[VASP (PBE)] NV⁻ + Si(side) + Si(back) in a diamond host with lattice strain (−0.7%, +2%, +0.5%): axial zero-field splitting = 2831 MHz, rhombic zero-field splitting parameter E = 479 MHz, a_iso(¹³C) at C1 = 148 MHz
[VASP (PBE)] NV⁻ in 3C-SiC with cap Ge and side Sn and back Sn at (−2, 0, 0)% strain: axial zero-field splitting = 1866 MHz, rhombic zero-field splitting parameter E = 93.5 MHz, a_iso(¹³C) at C1 = 134 MHz, anisotropic hyperfine constant b of ¹³C at C1 = 15.7 MHz